Calculated properties

Within Band-to-band tunnelling model with HSE06 gap and PBE momentum matrix elements, 16 µm of 2H-GaN, doped to 4e15 cm⁻³ (remark: an upper limit) is found to have a common logarithm of the tunnelling current at the onset of breakdown of -20 A/cm².
Within r²SCAN, NbRuAs [Pnma] is found to have a V/N of 15 A^3/atom.
Within r²SCAN, CaLuPt₂ [Fm3̄m] is found to have a V/N of 20 A^3/atom.
The (100) face of Ca₃La₈N₉H₂ [C2/m] was studied in r2SCAN+rVV10, where its surface energy γ equals 0.9 J/m2.